Computed values

Crystal & Case & Method & Remark & Result \\
\hline
SiH3N(CH3)2 adsorbed on Ni-terminated δ-Ni2Si(100) (axes b < a < c) precovered with 2.9 PF3 per nm² & 1.05 nm² cell & rev-vdW-DF2 & the layer rearranges into a higher form than its reference, and a lower one may exist; an adsorbed state may be short-lived; it may split as it lands & shortest N-Ni distance (adsorbate N, surface Ni) 2.11 Å; shortest Si-Ni distance (adsorbate Si, surface Ni) 2.22 Å; shortest bond between an Si atom of the adsorbate and an Si atom of the surface 2.90 Å; shortest H-Ni distance (adsorbate H, surface Ni) 1.55 Å; C–N bond length in the adsorbate 1.49 Å; N–Si bond length in the adsorbate 1.85 Å \\
N$_2$ adsorbed on the clean Ni(111) surface & 1.20 intact molecules per nm² & rev-vdW-DF2 & - & shortest adsorbate–surface N–Ni distance 1.80 Å \\